DFT results

According to r²SCAN, an O atom (bonded to 2 Ga and 1 Zn; 3.24 Å from the defect) at an O vacancy (charge +2; the missing O was bonded to 2 Ga and 1 Zn; nearest metals Ga at 1.8 Å, Zn at 2.4 Å, Ga at 2.5 Å, Ga at 3.2 Å and Ga at 3.5 Å) in amorphous gallium zinc oxide with an atomic Ga:Zn ratio of 5:1 (remark: not checked against measurements; a learned potential made the glass; without the cell's charged background, about 0.2 eV higher per unit of positive charge; with the core hole its sign may differ) has an initial-state ΔBE(O 1s) vs. the O mean in the defect-free film of 0.01 eV and a ΔE_B(O 1s, initial state) with respect to the same site in the defect-free cell of 0.33 eV.
At the r²SCAN level, an O atom (bonded to 4 In; 2.76 Å from the defect) at an O vacancy (charge +2; the missing O was bonded to 4 In; nearest metals In at 2.4 Å, In at 2.4 Å, In at 2.4 Å, In at 2.5 Å and In at 3.1 Å) in glassy In2O3 (remark: not checked against measurements; a learned potential made the glass; without the cell's charged background, about 0.2 eV higher per unit of positive charge; with the core hole its sign may differ) shows an initial-state ΔBE(O 1s) vs. the O mean in the defect-free film of -0.41 eV and a ΔE_B(O 1s, initial state) with respect to the same site in the defect-free cell of 0.27 eV.
According to r²SCAN, an O atom (bonded to 1 In, 1 Ga and 1 Zn; 3.69 Å from the defect) at an O vacancy with one H 2.2 Å away (charge -1; as H on metal; the missing O was bonded to 2 In and 1 Zn; the metals nearest to the vacant site are Zn at 1.7 Å, In at 2.0 Å, In at 2.4 Å, Zn at 2.9 Å and Ga at 3.5 Å) in amorphous In-Ga-Zn-O (In:Ga:Zn = 2:1:2) (remark: not checked against measurements; a learned potential made the glass; metals trap two of the electrons, and in HSE06 such forms are almost never as stable as charge +1; without the cell's charged background, about 0.2 eV higher per unit of positive charge; with the core hole its sign may differ) has an initial-state ΔBE(O 1s) vs. the O mean in the defect-free film of 0.01 eV and a ΔE_B(O 1s, initial state) with respect to the same site in the defect-free cell of 0.29 eV.
At the r²SCAN level, an O atom (bonded to 2 Ga and 1 Zn; 3.77 Å from the defect) at an O vacancy holding one H (charge -1; as H on metal; the missing O was bonded to 2 Ga and 1 Zn; nearest metals Ga at 1.6 Å, Zn at 1.8 Å, Ga at 3.1 Å, Zn at 3.4 Å and Ga at 3.5 Å) in amorphous gallium zinc oxide with an atomic Ga:Zn ratio of 2:1 (remark: not checked against measurements; a learned potential made the glass; metals trap two of the electrons; without the cell's charged background, about 0.2 eV higher per unit of positive charge; with the core hole its sign may differ) shows an initial-state ΔBE(O 1s) vs. the O mean in the defect-free film of 0.08 eV and a ΔE_B(O 1s, initial state) with respect to the same site in the defect-free cell of -0.06 eV.